[r2SCAN+rVV10] H-covered 3C-SiC(001)-2×1, neutral P atom on Si's site, 1.52 nm² cell (remark: a carrier lies partly on the slab's underside): avg. P-host bond length (top atomic layer) = 2.33 angstrom, mean length of the P atom's bonds to the host (in the third atomic layer (between the dimer rows)) = 1.82 Å, mean length of the P atom's bonds to the host (in the third atomic layer (under a dimer row)) = 1.81 Å, mean length of the P atom's bonds to the host (in the ninth atomic layer) = 1.82 Å, mean length of the P atom's bonds to the host (in the top atomic layer, without that site's H) = 2.05 Å
[r2SCAN+rVV10] H-terminated Si(001)-(2×1) under −1.5% biaxial strain, neutral P atom on Si's site, A = 2.29 nm² per surface cell: mean distance from phosphorus in the sixth atomic layer to its bonded host neighbours = 2.33 angstrom, mean length of the P atom's bonds to the host (in the ninth atomic layer) = 2.33 Å, mean length of the P atom's bonds to the host (in the top atomic layer, without that site's H) = 2.31 Å